DFT results

Compound	Space group	Case	Functional	Remark	Energy measured from that of the P-4m2 ordering with an unlike-pair fraction of 33% [meV/atom]
ordered GaP0.5Sb0.5	#115	P-4m2 order with 50% unlike pairs	WC	doubtful: it includes the strain energy of another functional's geometry	3.678